First-principles data

[r2SCAN+rVV10] orthorhombic Ba₃O [Cmme], (021)-oriented surface, Ba-terminated, with Ba and Ba beneath: work function φ = 2.5 eV
[r2SCAN+rVV10] rhombohedral SrZr₄Se₈ [R3̄m], (0001)-oriented surface, terminated by a half-occupied layer of Sr, with 4 Se beneath: work function φ = 2.5 eV
[r²SCAN] trigonal RhSn₄ [P3₁21], (101̄1)-oriented surface, terminated by a half-occupied layer of Sn, with 4 Sn beneath: work function φ = 4.3 eV
[r²SCAN] orthorhombic YMg₁₀Ag₂ [Fmmm], (001)-oriented surface, terminated by 2 Mg, with 2 Mg and YAg₂ beneath: work function φ = 3.6 eV
[r²SCAN] tetragonal TbCu₄Al₈ [I4/mmm], (100)-oriented surface, terminated by a half-occupied layer of Al, with TbAl₄ beneath: work function φ = 4.1 eV
[r²SCAN] orthorhombic W₃NiB₃ [Cmcm], (001)-oriented surface, Ni-terminated, with WB beneath: work function φ = 4.8 eV
[r²SCAN] hexagonal TaNb₂B₆ [P6/mmm], (0001)-oriented surface, terminated by 2 B, with Ta beneath: work function φ = 6.2 eV
[r²SCAN] tetragonal Y₂NiRu [P4/mmm], (100)-oriented surface, NiRu-terminated, with 2 Y beneath: work function φ = 4.3 eV
[r²SCAN] YCo3B2 [P6/mmm], (0001) surface, ending in YB2 over 3 Co: work function φ = 3.0 eV
[r²SCAN] tetragonal SrGa₄ [I4/mmm], (001)-oriented surface, Ga-terminated, with 2 Ga beneath: work function φ = 4.1 eV
[r²SCAN] tetragonal Ca₅Ag₂Ga [I4/mcm], (110)-oriented surface, Ag-terminated, with 2 Ca beneath: work function φ = 3.1 eV
[r²SCAN] cubic TbCu₄Au [F4̄3m], (100)-oriented surface, terminated by a half-occupied layer of Cu, with Au beneath: work function φ = 4.3 eV
[r²SCAN] NbRh2Cu [P4/mmm], (001) surface, ending in 2 Rh over NbCu: work function φ = 4.7 eV
[r²SCAN] PuCo2Si2 [I4/mmm], (001) surface, ending in Si over 2 Co: work function φ = 4.6 eV
[r²SCAN] cubic UNi₄Sn [F4̄3m], (100)-oriented surface, terminated by a half-occupied layer of U, with 2 Ni beneath: work function φ = 3.4 eV
[r²SCAN] TaRuSb [F-43m], (111) surface, ending in Ta over Ru: work function φ = 3.8 eV
[r²SCAN] L12 LaPd3 [Pm-3m], (110) surface, ending in 2 Pd over LaPd: work function φ = 4.2 eV
[r²SCAN] tetragonal NdMgSn [I4/mmm], (110)-oriented surface, terminated by a half-occupied layer of Mg, with NdSn beneath: work function φ = 3.7 eV
[r²SCAN] LaRu4Sb12 [Im-3], (100) surface, ending in LaSb4 over 4 Sb: work function φ = 4.4 eV
[r2SCAN+rVV10] monoclinic Zr₂Te [C2/m], (201̄)-oriented surface, Te-terminated, with Zr and Zr beneath: work function φ = 3.9 eV
[r²SCAN] Ca2NiSn6 [Amm2], (011) surface, ending in Sn over Ca and Sn: work function φ = 4.2 eV
[r²SCAN] monoclinic Pr₂Ni₅B₄ [C2/m], (201̄)-oriented surface, B-terminated, with Pr beneath: work function φ = 3.6 eV
[r²SCAN] Sr2Bi2Ti2OF2 [I4/mmm], (001) surface, ending in half a plane of Sr over 2 F: work function φ = 2.1 eV
[r²SCAN] hexagonal TaNbInC [P6̄m2], (101̄0)-oriented surface, terminated by In (out of Ta₂In), with 2 Nb (out of Nb₂In) and 2 C beneath: work function φ = 4.0 eV